crystal, symmetry, case, functional, "Tr(κL)/3 at 300 K (BTE, ML interatomic potential) [W m⁻¹ K⁻¹]", phonon thermal conductivity in the direction of highest conductivity at 300 K from Boltzmann transport calculations with an ML potential [W m⁻¹ K⁻¹], "κL along the lowest-κ direction at 300 K (MLIP, BTE) [W m⁻¹ K⁻¹]", "lattice thermal conductivity anisotropy ratio κ_max/κ_min at 300 K (BTE, machine-learned potential)", isotropic average of κl at 300 K in the absence of isotopic disorder (MLFF-based Boltzmann transport calculation) [W m⁻¹ K⁻¹], "phonon ⟨Γ/ω⟩ at 300 K (MLIP, BTE) [%]"
Li₂HfN₂, #164, temperature: 300, "Boltzmann equation in PET-MAD, on a structure that the potential relaxed and DFT didn't", 12.76, 15.69, 6.89, 2.28, 12.98, 1.8
K4CuAuP2, C2/m, temperature: 300, "Boltzmann equation in PET-MAD, on a structure that the potential relaxed and DFT didn't", 1.00, 1.10, 0.91, 1.21, 1.00, 4.9
Sr₃Cu₂(CN₂)N₂, #115, temperature: 300, "Boltzmann equation in PET-MAD, on a structure that the potential relaxed and DFT didn't", 3.46, 4.72, 0.93, 5.10, 3.53, 4.4
Na₅LaW₄O₁₆, #88, temperature: 300, "Boltzmann equation in PET-MAD, on a structure that the potential relaxed and DFT didn't", 1.03, 1.06, 1.01, 1.05, 1.03, 4.8
Ca₂ZnBr₆, #8, temperature: 300, "Boltzmann equation in PET-MAD, on a structure that the potential relaxed and DFT didn't", 0.77, 0.95, 0.65, 1.48, 0.77, 3.8
BaB₂O₃F₂, #157, temperature: 300, Boltzmann equation in PET-OMat (on a structure that the potential relaxed and DFT didn't), 5.40, 6.50, 3.40, 1.90, 5.50, 1.8
K₂BaP₂, #194, temperature: 300, "Boltzmann equation in PET-MAD, on a structure that the potential relaxed and DFT didn't", 2.72, 3.13, 1.90, 1.65, 2.73, 3.2
Cu4TiSe4, P-43m, temperature: 300, "Boltzmann equation in PET-MAD, on a structure that the potential relaxed and DFT didn't", 3.08, 3.08, 3.08, 1.00, 3.09, 4.4
Na₂AuP, #63, temperature: 300, Boltzmann equation in PET-MAD (on a structure that the potential relaxed and DFT didn't), 1.20, 1.30, 1.20, 1.08, 1.20, 5.5